First-principles data

* InGaZnO4 (amorphous), O atom (bonded to 1 In, 1 Ga and 1 Zn; 3.51 Å from the defect) at an O vacancy (charge +2; the missing O was bonded to 2 In and 1 Ga; nearest metals In at 2.3 Å, In at 2.5 Å, Ga at 3.0 Å, In at 3.2 Å and Ga at 3.4 Å): r2SCAN meta-GGA (remark: such values missed their lab check; a learned potential made the glass) ¹⁷O C_Q 5.04 MHz, EFG tensor asymmetry 0.63
* amorphous SiO2 film surface with an areal OH density of 4.1/nm², reaction O-[C6H15Si]* + MoO2Cl2 → O-MoOCl2(O[C6H15Si])* at a full inhibitor layer of butyl(dimethylamino)dimethylsilane (bound by SiMe2(nBu)(NMe2) + H* → SiC6H15* + C2H7N; 2.1 per nm²), less one molecule per cell,, 1.45 nm² periodic slab model: r²SCAN+rVV10 (remark: an unconfirmed saddle; one patch of a glass that a learned potential made; the slab has a lower form) partial charge of the reacting Si atom at the transition state from Bader analysis 2.99 e, partial charge of the reacting Mo atom at the transition state from Bader analysis 2.56 e